At the r2SCAN+rVV10 level, the (0001) surface of NiGa2S4 (P-3m1) shows an ionization energy of 4.84 eV.

At the r2SCAN+rVV10 level, the (20-1) surface of Ga3SeS2 (C2/m) shows an ionization energy of 5.93 eV.

At the r2SCAN+rVV10 level, InAsSe(001) (Pnma) shows an ionization energy of 5.43 eV.

At the r²SCAN level, the (111) facet of CaCl₂ (calcium dichloride) (Fm3̄m) shows an ionization energy of 7.66 eV.

At the r2SCAN+rVV10 level, Hg₄SiSe₆(001) (C222) shows an ionization energy of 5.69 eV.

According to r2SCAN+rVV10, NaSbTe₂(100) (Fd3̄m) has an ionization energy of 4.72 eV.

According to r2SCAN+rVV10, the (0001) surface of CsFeAlH6 (P312) (no spin) has an ionization energy of 0.92 eV.

At the r²SCAN level, the (010) surface of TiGeO4 (Cmmm) shows an ionization energy of 7.82 eV.